Computed values

Crystal; Space group; Case; Theory; Remark; E_vac − E_F [eV]
TaPtCuZn(110) surface; No. 216; film thickness 13.0 Å; r2SCAN+D3(BJ)-ATM+SOC; -; 4.65
InSbSSe2; -; Va(In) (q = 0) in a sheet, 35-atom simulation cell; GGA-PBEsol; doubtful: the cells may differ in a second way, such as a distortion that only some of them made, so their differences needn't come from the stated change; 5.46
CaCuZnAl(11-20) surface; No. 160; film thickness 8.5 Å; GGA-PBEsol; -; 4.03
YHg3(10-10) surface; No. 194; film thickness 11.3 Å; r²SCAN; -; 3.56
CaLaCuGa(110) surface; No. 216; film thickness 5.1 Å; HSE; -; 3.00
VMo(100) surface; No. 129; film thickness 12.2 Å; r2SCAN+D3(BJ)+SOC; -; 3.92
TaMnFeSn(110) surface; No. 216; film thickness 12.9 Å; r²SCAN; -; 4.54
PrAsTe; Pnma; (010) surface, 4.1 Å film; GGA-PBEsol; -; 4.70
Mg4PdBi(001) surface; No. 15; film thickness 10.5 Å; GGA-PBEsol; -; 3.73
NbCu2(101) surface; No. 139; film thickness 10.5 Å; optB86b-vdW; -; 4.61
La3CoAl3Si2(10-10) surface; No. 189; film thickness 18.4 Å; r²SCAN; -; 2.64
OsAl; -; (110) film, about 11 Å thick, with Fe for the outermost Os; HSE; doubtful: the cells may be in different spin or electronic states, so their differences needn't come from the stated change; 4.89
TiPt2Al; -; (110) film, around 8 angstroms thick, outermost aluminum swapped out for gallium; HSE; doubtful; 4.45
Hf2Co3Ge(10-10) surface; No. 194; film thickness 4.3 Å; r²SCAN; -; 4.00
Ta3NbC(110) surface; No. 12; film thickness 9.4 Å; HSE; -; 3.45
AgCu2AuSn2(010) surface; No. 63; film thickness 18.9 Å; HSE; doubtful; 4.50
SnCoGe(110) surface; No. 216; film thickness 6.2 Å; GGA-PBEsol; -; 4.60
KTiS2(11-20) surface; No. 160; film thickness 7.1 Å; GGA-PBEsol; -; 2.19
In3AsSb2(100) surface; No. 12; film thickness 9.1 Å; r²SCAN; -; 4.38
HfRhPtIn(100) surface; No. 119; film thickness 6.3 Å; HSE; -; 4.17
TiNbMo(11-20) surface; No. 156; film thickness 11.2 Å; HSE03+SOC; -; 4.54
Pd4AuIn(100) surface; No. 12; film thickness 8.4 Å; HSE; doubtful; 4.65
Rh2Ga2Ge(10-10) surface; No. 164; film thickness 14.3 Å; r2SCAN+D3(BJ)-ATM; -; 4.56
Mg2Y(001) surface; No. 141; film thickness 6.9 Å; r2SCAN+D3(BJ)-ATM+SOC; -; 2.86
Sc2Pt2Ga(100) surface; No. 71; film thickness 6.3 Å; r2SCAN+SOC; -; 4.13
SrPdIn(001) surface; No. 62; film thickness 12.7 Å; vdW-DF3-opt2; -; 2.92
TaPd(110) surface; No. 123; film thickness 9.8 Å; r2SCAN+SOC; -; 4.29
CaPt3P(100) surface; No. 107; film thickness 6.0 Å; HSE; -; 4.12
Ti4Mo3(001) surface; No. 12; film thickness 10.4 Å; HSEsol; -; 3.83
Sc3Ru2Al(110) surface; No. 123; film thickness 6.9 Å; SOGGA; -; 4.16
BaMgZn2Ga2; P-3m1; (11-20) surface, 8.8 Å film; GGA-PBEsol; -; 3.53
CaZn2Al2; -; (100) film, slab thickness of about 8 Å; r²SCAN; doubtful; 3.97